Be2SiO4 [P21/c, #14] / r2SCAN meta-GGA / theoretical density: 2.95 g/cm³ / decomposition energy ΔEd (compound minus competing phases): 45 meV atom⁻¹ / cohesive energy of the solid: 6.34 eV atom⁻¹ [lab value: Be2SiO4 (phenakite, R-3): density 3 g/cm³ (natural, approximate)]
CuTaTc2S4 [P-1, #2] / r2SCAN meta-GGA / theoretical density: 6.91 g/cm³ / decomposition energy ΔEd (compound minus competing phases): -61 meV atom⁻¹ / cohesive energy of the solid: 5.34 eV atom⁻¹
CsCuAu2S2 [P-31m, #162] / r2SCAN+rVV10 / theoretical density: 6.65 g/cm³ / decomposition energy ΔEd (compound minus competing phases): 12 meV atom⁻¹ / cohesive energy of the solid: 3.67 eV atom⁻¹
ReRh [Pmma, #51] / r2SCAN meta-GGA / theoretical density: 17.11 g/cm³ / cohesive energy of the solid: 6.70 eV atom⁻¹ / density of states at the Fermi level: 0.45 per eV per atom
PtBe [Cmcm, #63] / GGA-PBE / theoretical density: 14.55 g/cm³ / decomposition energy ΔEd (compound minus competing phases): 64 meV atom⁻¹ / cohesive energy of the solid: 5.31 eV atom⁻¹ / density of states at the Fermi level: 0.28 per eV per atom
B2 PdIn / r2SCAN meta-GGA / theoretical density: 10.53 g/cm³ / decomposition energy ΔEd (compound minus competing phases): 6 meV atom⁻¹ / cohesive energy of the solid: 3.82 eV atom⁻¹ / density of states at the Fermi level: 0.31 per eV per atom
Nb3B3C [Cmcm, #63] / r2SCAN meta-GGA / theoretical density: 7.32 g/cm³ / cohesive energy of the solid: 7.28 eV atom⁻¹ / density of states at the Fermi level: 0.22 per eV per atom
LiY3Br2 [P-3m1, #164] / r2SCAN meta-GGA / theoretical density: 4.48 g/cm³ / decomposition energy ΔEd (compound minus competing phases): 70 meV atom⁻¹ / cohesive energy of the solid: 3.77 eV atom⁻¹ / density of states at the Fermi level: 0.39 per eV per atom
Ca3Mg4Si4 [Pm] / r2SCAN meta-GGA / theoretical density: 2.05 g/cm³ / decomposition energy ΔEd (compound minus competing phases): 169 meV atom⁻¹ / cohesive energy of the solid: 3.16 eV atom⁻¹ / density of states at the Fermi level: 0.47 per eV per atom
rosiaite-type SrSb2O6 / r2SCAN+rVV10 / theoretical density: 5.49 g/cm³ / decomposition energy ΔEd (compound minus competing phases): -86 meV atom⁻¹ / cohesive energy of the solid: 4.87 eV atom⁻¹
Zr5Sn13O36 [P-1, #2] / r2SCAN meta-GGA / theoretical density: 6.55 g/cm³ / decomposition energy ΔEd (compound minus competing phases): 38 meV atom⁻¹ / cohesive energy of the solid: 5.56 eV atom⁻¹
PbHgCl6 [C2] / r2SCAN+rVV10 / theoretical density: 4.66 g/cm³ / decomposition energy ΔEd (compound minus competing phases): 55 meV atom⁻¹ / cohesive energy of the solid: 2.33 eV atom⁻¹
CaYPtGe [Amm2, #38] / r2SCAN meta-GGA / theoretical density: 7.09 g/cm³ / decomposition energy ΔEd (compound minus competing phases): 103 meV atom⁻¹ / cohesive energy of the solid: 4.91 eV atom⁻¹ / density of states at the Fermi level: 0.52 per eV per atom
Ni4GaGe3 [P21/m] / r2SCAN meta-GGA / theoretical density: 8.20 g/cm³ / decomposition energy ΔEd (compound minus competing phases): 18 meV atom⁻¹ / cohesive energy of the solid: 4.42 eV atom⁻¹ / density of states at the Fermi level: 0.27 per eV per atom
ordered Na0.2Li0.8 [I4/mmm, #139] / DFT-LDA / theoretical density: 0.77 g/cm³ / density of states at the Fermi level: 0.45 per eV per atom
CeCuPb [P63mc, #186] / r2SCAN meta-GGA / theoretical density: 9.30 g/cm³ / decomposition energy ΔEd (compound minus competing phases): 21 meV atom⁻¹ / cohesive energy of the solid: 4.04 eV atom⁻¹ / density of states at the Fermi level: 0.03 per eV per atom
Rh3TeS [P4mm] / r2SCAN meta-GGA / theoretical density: 9.04 g/cm³ / decomposition energy ΔEd (compound minus competing phases): 37 meV atom⁻¹ / cohesive energy of the solid: 4.67 eV atom⁻¹ / density of states at the Fermi level: 0.52 per eV per atom
cubic ZnIn2S4 [Fd-3m] / r2SCAN+rVV10 / theoretical density: 4.72 g/cm³ / decomposition energy ΔEd (compound minus competing phases): -9 meV atom⁻¹ / cohesive energy of the solid: 3.59 eV atom⁻¹ [lab value: density 4.74 g/cm³ (spinel, prepared at 40 kbar and 670 K, quenched)]
CsAu2Ge2 [I4/mmm, #139] / GGA-PBE / theoretical density: 7.56 g/cm³ / decomposition energy ΔEd (compound minus competing phases): 71 meV atom⁻¹ / cohesive energy of the solid: 3.01 eV atom⁻¹ / density of states at the Fermi level: 0.40 per eV per atom
Rb26Si6O25 [P-1, #2] / r2SCAN meta-GGA / theoretical density: 3.76 g/cm³ / decomposition energy ΔEd (compound minus competing phases): 23 meV atom⁻¹ / cohesive energy of the solid: 4.15 eV atom⁻¹
B3 BeTe / r2SCAN+rVV10 / theoretical density: 5.06 g/cm³ / decomposition energy ΔEd (compound minus competing phases): -461 meV atom⁻¹ / cohesive energy of the solid: 3.66 eV atom⁻¹ [lab value: density 5.09 g/cm³ (zincblende, calculated density), cohesive energy 661 kJ/mol (heats of formation)]
double perovskite Ba2ScTaO6 / r2SCAN meta-GGA / theoretical density: 7.09 g/cm³ / decomposition energy ΔEd (compound minus competing phases): -103 meV atom⁻¹ / cohesive energy of the solid: 6.81 eV atom⁻¹
ThSiO4 [I41/amd] / r2SCAN meta-GGA / theoretical density: 6.65 g/cm³ / decomposition energy ΔEd (compound minus competing phases): -20 meV atom⁻¹ / cohesive energy of the solid: 7.26 eV atom⁻¹ [lab value: density 6.7 g/cm³ (tetragonal, 298 K)]
Ba5Bi3 [P63/mcm, #193] / GGA-PBE / theoretical density: 5.99 g/cm³ / decomposition energy ΔEd (compound minus competing phases): -31 meV atom⁻¹ / cohesive energy of the solid: 3.05 eV atom⁻¹ / density of states at the Fermi level: 0.10 per eV per atom [lab value: density 6.31 g/cm³ (Mn5Si3 type, X-ray diffraction)]